Computed values

HSE06 run on Ga3MnCa3Ge2, (10-10) thin film, about 12 Å thick (on the ordered crystal's own axes) finished: electronic density of states near the Fermi level (within about 0.2 eV) = 0.293 states/eV per atom, spin polarization ratio near the Fermi energy = -14.32 %, max. atomic spin moment ms = 4.185 μB
HSE06 run on Fe4PtNi3 [Pmma], neutral O interstitial, 32-atom cell finished: total magnetization of the cell = 59.4 μB, max. atomic spin moment ms = 3.325 μB
HISS run on L12 Pd3Mn, (111) surface plane, 11.1 Å film (remark: doubtful: it includes the strain energy of another functional's geometry) finished: surface energy = 1.2 J/m2
GGA-PBEsol run on Pd6Ca2Si [R-3m, rhombohedral] finished: electronic density of states near the Fermi level (within about 0.2 eV) = 0.241 states/eV per atom
HSE06 run on ZnPtSc [P31m, trigonal], neutral scandium on the zinc site (Sc_Zn), 27-atom cell, from the pure elements (remark: doubtful: it includes the strain energy of another functional's geometry) finished: defect formation enthalpy ΔHf = -0.3 eV
r²SCAN run on Ga7P2As3Sb2 [P1], Be substituting for Ga (site 7 of 7), 1 in 14 finished: a = 3.987 Å, b lattice parameter = 5.734 Å, cell parameter along the c axis = 14.56 Å, avg. dopant–NN distance (4 neighbors) = 2.342 Å, relative variation of the volume per atom = -2.169 %
HSE06 run on Zr3Sc2C4 [C2/m, monoclinic], tantalum substitutional on zirconium (Ta_Zr) (6-fold site), 1 in 9 finished: electronic density of states near the Fermi level (within about 0.4 eV) = 0.240 states/eV per atom
r²SCAN run on Ca3AlO [Pm-3m] finished: electronic density of states near the Fermi level (within about 0.4 eV) = 0.524 states/eV per atom
r²SCAN run on In5Ag [Cmmm, orthorhombic], (010) surface plane, 6.5 Å film finished: electronic density of states near the Fermi level (within about 0.2 eV) = 0.630 states/eV per atom
GGA-PBEsol run on HCuOF [P21/c], Zn substituting for Cu, 1 in 8 finished: energy of substitution = -2.0 eV
HSE06 run on Al4NbZr [F-43m, cubic], titanium substitutional on zirconium (Ti_Zr), 1 in 4 finished: electronic density of states near the Fermi level (within about 0.4 eV) = 0.344 states/eV per atom
r²SCAN run on Zn3Hg2S4Se [Cm, monoclinic], (010) surface plane, 5.9 Å film finished: surface energy = 0.4 J/m2